Computed values

Formula, Symmetry, Theory, Mean atomic volume [Å³ per atom]
Zr3W, "Immm, orthorhombic", PET-OMat-S (machine-learned potential), 21
Fe4Ni3Pt2, Imm2, EAM (force field), 12
GaCdBi2, "Fm-3m, cubic", SevenNet-l3i5 (machine-learned potential), 27
GaBiSe, R-3m, rev-vdW-DF2, 26